Simulation summary

dimerized Si(100)-(2×1) with each dimer atom's dangling bond saturated by one H, ordered monolayer of the alkene C13H24 (Si-H* + R-CH=CH2 → Si-CH2CH2R*, R = undec-10-enyl), 3.38 molecules per nm², 2 per cell by BEEF-vdW on rev-vdW-DF2 geometries (remark: this kind of calculation missed its lab check; such changes were mostly too negative) → change in work function on coating (the step in the vacuum level, with no band bending) -0.54 eV
β-Si3N4(0001) with OH at 6.0 × 10¹⁴ cm⁻² and NH at 6.0 × 10¹⁴ cm⁻², ordered monolayer of the aminosilane C12H29NSi (O-H* + R-SiMe2(NMe2) → O-SiMe2R* + HNMe2, R = octyl), 2 molecules per nm², 1 per cell by BEEF-vdW on rev-vdW-DF2 geometries (remark: this kind of calculation missed its lab check; such changes were mostly too negative) → change in work function on coating (the step in the vacuum level, with no band bending) -1.08 eV
bare Cu(111), ordered monolayer of the sulfonic acid C4H10O3S (R-SO3H → RSO3* + ½ H2, R = butyl), 5.21 molecules per nm², 2 per cell by BEEF-vdW on rev-vdW-DF2 geometries (remark: this kind of calculation missed its lab check; such changes were mostly too negative) → change in work function on coating -0.34 eV
clean Co(0001), ordered monolayer of the phosphonic acid C11H23O3P (R-PO(OH)2 → RPO3H* + ½ H2, R = undec-10-enyl), 3.17 molecules per nm², 1 per cell by r2SCAN+rVV10 on rev-vdW-DF2 geometries (remark: this kind of calculation missed its lab check; such changes were mostly too negative) → change in work function on coating -0.99 eV
bare monoclinic WO3(001), ordered monolayer of the carboxylic acid C12H24O3 (R-COOH → RCOO* + H*, R = 11-hydroxyundecyl, H* on a surface anion), 3.69 molecules per nm², 2 per cell by BEEF-vdW on rev-vdW-DF2 geometries (remark: this kind of calculation missed its lab check; such changes were mostly too negative; protons moved, so the layer isn't quite the equation's product) → change in work function on coating (the step in the vacuum level, with no band bending) -1.70 eV
clean Pt(111), ordered monolayer of the thiol C11H24S (R-SH → RS* + ½ H2, R = undecyl), 3.75 molecules per nm², 1 per cell by rev-vdW-DF2 (remark: this kind of calculation missed its lab check; such changes were mostly too negative) → change in work function on coating -2.07 eV
pristine (0001) face of the α polymorph of Al2O3, ordered monolayer of the thiol C11H24OS (R-SH → RS* + H*, R = 11-hydroxyundecyl, H* on a surface anion), 3.41 molecules per nm², 2 per cell by BEEF-vdW on rev-vdW-DF2 geometries (remark: this kind of calculation missed its lab check; such changes were mostly too negative) → change in work function on coating (the step in the vacuum level, with no band bending) 1.16 eV
HfO2(-111) (monoclinic, clean surface), ordered monolayer of the phosphonic acid C12H11O3P (R-PO(OH)2 → RPO3H* + H*, R = biphenyl-4-yl, H* on a surface anion), 4.58 molecules per nm², 2 per cell by r2SCAN+rVV10 on rev-vdW-DF2 geometries (remark: this kind of calculation missed its lab check; such changes were mostly too negative; a proton has passed between the heads, so the equation gives their average form) → change in work function on coating (the step in the vacuum level, with no band bending) -1.57 eV
bare Ru(0001), ordered monolayer of the amine C6H7N (R-NH2 → RNH2*, R = phenyl), 3.17 molecules per nm², 1 per cell by rev-vdW-DF2 (remark: this kind of calculation missed its lab check; such changes were mostly too negative) → change in work function on coating -2.05 eV
clean W(110), ordered monolayer of the thiol C12H10S (R-SH → RS* + ½ H2, R = biphenyl-4-yl), 4.72 molecules per nm², 2 per cell by BEEF-vdW on rev-vdW-DF2 geometries (remark: this kind of calculation missed its lab check; such changes were mostly too negative) → change in work function on coating -1.84 eV
bare Mo(110), ordered monolayer of the phosphonic acid C12H11O3P (R-PO(OH)2 → RPO3H* + ½ H2, R = biphenyl-4-yl), 3.58 molecules per nm², 1 per cell by r2SCAN+rVV10 on rev-vdW-DF2 geometries (remark: this kind of calculation missed its lab check; such changes were mostly too negative) → change in work function on coating -1.96 eV
bare (111)-oriented Cu2O surface, ordered monolayer of the phosphonic acid C6H6F9O3P (R-PO(OH)2 → RPO3H* + H*, R = 1H,1H,2H,2H-perfluorohexyl, H* on a surface anion), 1.61 molecules per nm², 1 per cell by BEEF-vdW on rev-vdW-DF2 geometries (remark: this kind of calculation missed its lab check; such changes were mostly too negative; a non-stoichiometric surface may be more stable; protons moved, so the layer isn't quite the equation's product; includes a rearrangement of the surface) → change in work function on coating (the step in the vacuum level, with no band bending) -0.86 eV
bare rutile TiO2(110), ordered monolayer of the phosphonic acid C8H19O3P (R-PO(OH)2 → RPO3H* + H*, R = octyl, H* on a surface anion), 3.49 molecules per nm², 2 per cell by BEEF-vdW on rev-vdW-DF2 geometries (remark: this kind of calculation missed its lab check; sensitive to the slab's thickness; such changes were mostly too negative; protons moved, so the layer isn't quite the equation's product) → change in work function on coating (the step in the vacuum level, with no band bending) -1.42 eV
clean Au(111), ordered monolayer of the phosphonic acid C8H19O3P (R-PO(OH)2 → RPO3H* + ½ H2, R = octyl), 4.58 molecules per nm², 1 per cell by rev-vdW-DF2 (remark: this kind of calculation missed its lab check; such changes were mostly too negative; without the herringbone reconstruction) → change in work function on coating -1.18 eV
bare (100)-oriented TiN surface, ordered monolayer of the phosphonic acid C12H27O3P (R-PO(OH)2 → RPO3H* + ½ H2, R = dodecyl), 3.2 molecules per nm², 2 per cell by r2SCAN+rVV10 on rev-vdW-DF2 geometries (remark: this kind of calculation missed its lab check; such changes were mostly too negative) → change in work function on coating 0.45 eV
clean Ag(111), ordered monolayer of the thiol C8H18S (R-SH → RS* + ½ H2, R = octyl), 5.56 molecules per nm², 2 per cell by r2SCAN+rVV10 on rev-vdW-DF2 geometries (remark: this kind of calculation missed its lab check; without the metal adatoms that real thiolates bind; such changes were mostly too negative) → change in work function on coating -0.86 eV
α-cristobalite SiO2(101) (4.9 single silanols/nm²), ordered monolayer of the silanetriol C11H24O3Si (O-H* + R-Si(OH)3 → O-Si(OH)2R* + H2O, R = undec-10-enyl), 2.45 molecules per nm², 1 per cell by optB88-vdW on rev-vdW-DF2 geometries (remark: this kind of calculation missed its lab check; such changes were mostly too negative; the silanes aren't cross-linked) → change in work function on coating (the step in the vacuum level, with no band bending) 0.14 eV
clean Ir(111), ordered monolayer of the thiol C8H18S (R-SH → RS* + ½ H2, R = octyl), 3.93 molecules per nm², 1 per cell by BEEF-vdW on rev-vdW-DF2 geometries (remark: this kind of calculation missed its lab check; such changes were mostly too negative) → change in work function on coating -1.84 eV